First-principles data

Crystal  Symmetry  System  Theory  Remark  A_iso(⁶¹Ni) [MHz]
rutile TiO2  P42/mnm  titanium-site nickel (NiTi), charge -2, spin 1, about D2h symmetry, nucleus: Ni with 6 O at 2.04 to 2.05 Å, part of the defect and with the most spin  DFT-HSE06  transition-metal guests' couplings missed their lab check; much of the isotropic part may be the PAW potential's error; the orbital term is left out, and may be large  71.2